Computed values

When delafossite CuScO2 (R-3m) is calculated with r2SCAN (remark: without LO-TO splitting), the highest optical phonon frequency at Γ is 692 cm^-1.
We ran r2SCAN, of the electrons alone, at long wavelengths on NbNS (Pmmn, No. 59) and found that its refractive index anisotropy (Δn) is 1.401 and its optical refractive index is 3.494.
When barium hydroxychloride (Ba(OH)Cl) (P63mc, No. 186) is calculated with r2SCAN+rVV10, the bulk modulus is 35 GPa.
We ran r2SCAN on Sr2Sb (I4/mmm, No. 139) and found that its −ε_1/ε_2 at 633 nm is 0.00, its reflectivity at 633 nm is 26 % and its visible light transmittance of a film 10 nm thick is 56 %.
We ran r2SCAN with spin-orbit coupling on KCd4As3 (R-3m) and found that its E_inv (r2SCAN, negative for inverted bands) is -0.20 eV.
We ran r2SCAN on Pt5Y (F-43m, No. 216) and found that its formation enthalpy is -0.7 eV per atom.
When HgCs2F4 (I4/mmm, No. 139) is calculated with r2SCAN, the magnetic moment per atom is 0.0 μ_B/atom.
We ran r2SCAN on AgBa2H4 (I4/mmm, No. 139) and found that its magnetic moment per atom is 0.0 μ_B/atom.
When CuBeAl (Imma) is calculated with r2SCAN, the crystallographic density D_x is 4.86 g/cm^3, the energy above the lowest-energy combination of other phases is 30 meV/atom, the crystal binding energy relative to isolated atoms is 3.91 eV per atom and the electronic density of states at the Fermi level N(E_F) is 0.22 per eV per atom.
We ran r2SCAN on scandium antimonide (ScSb) (P63/mmc, No. 194) and found that its magnetic moment per atom is 0.0 μ_B/atom.
We ran r2SCAN on ZnCuPd2 (P4/mmm, No. 123) and found that its crystallographic density D_x is 10.50 g/cm^3, its crystal binding energy relative to isolated atoms is 3.80 eV per atom and its electronic density of states at the Fermi level N(E_F) is 0.177 per eV per atom.
We ran HSE06 on CdLi4As2 (Pmm2, No. 25) and found that its calculated smallest direct band-gap energy E_g,dir is 1.44 eV.
We ran a calculation of effective masses (r2SCAN on HSE06's structure, without spin-orbit coupling) on NbSr2TlO6 (R-3, No. 148) and found that its effective hole mass m_h* along the direction of smallest mass is 1.23 mₑ, its highest hole effective mass in any crystal direction is 1.31 mₑ, its VB1–VB2 splitting at the VBM is 0.07 eV, its minimum energy separation to the next conduction band for states near the CBM is 1.46 eV and its minimum energy spacing between the highest and second-highest valence bands near the band edge is 0.02 eV.
We ran PBEsol on LaIr2Sn2 (I4/mmm) and found that its electrical resistivity at 300 K is 34 μΩ cm.
We ran r2SCAN+rVV10 on vanadium(III) oxybromide (VOBr) (Pmmn, No. 59) and found that its formation enthalpy is -2.0 eV per atom.
We ran r2SCAN on BaCo2Al9 (P6/mmm) and found that its Drude plasma frequency calculated with r2SCAN is 3.15 eV, its line resistivity at 8 nm linewidth and 300 K (square cross-section, r2SCAN) is 25.2 μΩ cm, its ρ_ph(77 K) from Ziman's formula with r2SCAN is 1.72 μΩ cm, its temperature coefficient of resistivity (TCR) due to electron-phonon scattering at room temperature, calculated with r2SCAN is 0.39 % per K, its electron momentum relaxation time at room temperature (Drude model) is 34.0 fs and its resistivity anisotropy ρ_max/ρ_min (r2SCAN) is 2.36.
When KSnCl3 (Pnma) is calculated with r2SCAN+rVV10, the crystallographic density D_x is 3.19 g/cm^3, the energy above the lowest-energy combination of other phases is 2 meV/atom and the crystal binding energy relative to isolated atoms is 3.33 eV per atom.
We ran r2SCAN+rVV10 on Ti4AgS8 (P2/m, No. 10) and found that its formation enthalpy is -1.4 eV per atom.
When Ac3Na3Se2S4 (P-3m1, No. 164) is calculated with r2SCAN, the formation enthalpy is -2.1 eV per atom.
We ran r2SCAN+rVV10 with independent particles and HSE06's gap, where absorption reaches 1 per μm on RuAsSe (P21/c, No. 14) (remark: by direct transitions alone, 0.43 eV above the indirect gap) and found that its photon energy at which the absorption coefficient reaches 1 μm⁻¹ is 1.67 eV.
We ran anisotropic Eliashberg theory in r2SCAN on HgAgCs2Br6 (I4/mmm, No. 139) and found that its superconducting transition temperature from anisotropic Eliashberg theory with the r2SCAN functional is 0.8 K.
We ran r2SCAN on SnCl3 (C2, No. 5) and found that its magnetic moment per atom is 0.0 μ_B/atom.
When aeschynite-type calcium metatantalate is calculated with r2SCAN, the electron effective mass m* is 1.54 mₑ.
When Sb2TeSe2 (P-3m1, No. 164) is calculated with HSE06, the calculated smallest direct band-gap energy E_g,dir is 0.89 eV.